Calculated properties

- cubic ScAl (space group Pm3̄m), freestanding (110) thin film (t = 4.06 nm), number of atomic layers N = 17: RPBE on rescaled r²SCAN geometries (remark: this method missed its lab check on elements' work functions) electron work function 3.53 eV
- palladium (111) surface, bare before adsorption, with 7.6 × 10¹⁴ F atoms/cm² adsorbed, periodic surface cell, 0.79 nm² in area: r²SCAN+rVV10 (remark: a rebuilt layer, which a real surface needn't reach; its electronic state is in doubt; r2SCAN+rVV10's magnetism here may be an artefact; this method missed its lab check on level shifts) φ 6.64 eV, work-function difference, modified minus unmodified surface 1.38 eV
- gold (111) surface, bare before adsorption, with 4.6 × 10¹⁴ O atoms/cm² adsorbed, periodic surface cell, 0.87 nm² in area: RPBE//r²SCAN+rVV10 (remark: a rebuilt layer, which a real surface needn't reach; r2SCAN+rVV10 missed its lab check on level shifts) φ 5.51 eV, work-function difference, modified minus unmodified surface 0.52 eV
- silver (111) surface, bare before adsorption, with 4.6 × 10¹⁴ S atoms/cm² adsorbed, periodic surface cell, 0.86 nm² in area: RPBE//r²SCAN+rVV10 (remark: a rebuilt layer, which a real surface needn't reach; r2SCAN+rVV10 missed its lab check on level shifts) φ 5.12 eV, work-function difference, modified minus unmodified surface 0.86 eV